First-principles data

| compound | case | method | result |
|---|---|---|---|
| fourth intermediate in the aqueous cleavage of the Ti-O bond of Ti(OH)3-OTi(OH)3 (a cluster model of TiO2) by two HF | 3 further explicit waters, etchant at 1 mol/L, its parts already together, a path on which the metal first binds the new group; at this point: with the bond whole and a new group other than water on the metal | ωB97M-V/SMD//B3LYP-D4 | Wiberg bond index of the Ti–O bond to the leaving group 0.43; IAO partial charge of the central Ti 1.46 e; leaving O atom charge (IAO) -0.79 e |
| fourth transition state in the aqueous cleavage of the Ti-O bond of Ti(OH)2F-OTi(OH)3 (a cluster model of TiO2) by H2O2 (keeping its O-O bond) | 3 further explicit waters, etchant at 1 mol/L, a path on which the metal first binds the new group; at this point: H transfer | ωB97M-V/SMD//B3LYP-D4 | Wiberg bond index of the Ti–O bond to the leaving group 0.70; IAO partial charge of the central Ti 1.51 e; leaving O atom charge (IAO) -0.80 e |
| fifth transition state in the aqueous cleavage of the Ti-O bond of Ti(OH)3-OTi(OH)3 (a cluster model of TiO2) by H2O2 (keeping its O-O bond) | 3 further explicit waters, etchant at 1 mol/L, a path on which the metal first binds the new group; at this point: Ti-O breaks | ωB97M-V/SMD//B3LYP-D4 | Wiberg bond index of the Ti–O bond to the leaving group 0.07; IAO partial charge of the central Ti 1.46 e; leaving O atom charge (IAO) -0.83 e |
| third transition state in the aqueous cleavage of the Ti-O bond of Ti(OH)3-OSi(OH)3 (a cluster model of a silicate of Ti) by H3PO4 | 3 further explicit waters, etchant at 1 mol/L, a path on which the metal first binds the new group; at this point: Ti-O breaks | ωB97M-V/SMD//B3LYP-D4 | Wiberg bond index of the Ti–O bond to the leaving group 0.06; IAO partial charge of the central Ti 1.54 e; leaving O atom charge (IAO) -0.89 e |
| first intermediate in the aqueous cleavage of the Ti-O bond of Ti(OH)2F-OTi(OH)3 (a cluster model of TiO2) by F⁻ | 3 further explicit waters, etchant at 1 mol/L, a path on which the metal first binds the new group; at this point: with the bond whole and a new group other than water on the metal | ωB97M-V/SMD//B3LYP-D4 | Wiberg bond index of the Ti–O bond to the leaving group 0.65; IAO partial charge of the central Ti 1.48 e; leaving O atom charge (IAO) -0.77 e |
| third transition state in the aqueous cleavage of the Ti-O bond of Ti(OH)3-OTi(OH)3 (a cluster model of TiO2) by HO2⁻ (keeping its O-O bond) | 3 further explicit waters, etchant at 1 mol/L, a path on which the metal first binds the new group; at this point: Ti-O forms and 2 H transfers | ωB97M-V/SMD//B3LYP-D4 | Wiberg bond index of the Ti–O bond to the leaving group 1.11; IAO partial charge of the central Ti 1.46 e; leaving O atom charge (IAO) -0.78 e; Wiberg bond index of the forming Ti–O bond 0.44 |
| transition state in the aqueous cleavage of the Ti-O bond of TiF3-OTi(OH)3 (a cluster model of TiO2) by water | 3 further explicit waters, in pure water, hydrolysis; at this point: Ti-O breaks | ωB97M-V/SMD//B3LYP-D4 | Wiberg bond index of the Ti–O bond to the leaving group 0.05; IAO partial charge of the central Ti 1.62 e; leaving O atom charge (IAO) -0.78 e |
| first intermediate in the aqueous cleavage of the Ti-O bond of Ti(OH)3-OSi(OH)3 (a cluster model of a silicate of Ti) by HF with H3O⁺ | 3 further explicit waters, etchant at 1 mol/L, its parts already together, a path on which the metal first binds the new group; at this point: with the bond whole and a new group other than water on the metal | ωB97M-V/SMD//B3LYP-D4 | Wiberg bond index of the Ti–O bond to the leaving group 0.98; IAO partial charge of the central Ti 1.58 e; leaving O atom charge (IAO) -0.86 e; WBI(Ti–F, new bond) 0.74 |
| the third transition state in the aqueous cleavage of the Ti-O bond of Ti(OH)3-OTi(OH)3 (a cluster model of TiO2) by HF2⁻ with NH4⁺ | 3 further explicit waters, etchant at 1 mol/L, its parts already together, a path on which the metal first binds the new group; at this point: Ti-O breaks | ωB97M-V/SMD//B3LYP-D4 | Wiberg bond index of the Ti–O bond to the leaving group 0.04; IAO partial charge of the central Ti 1.58 e; leaving O atom charge (IAO) -0.78 e |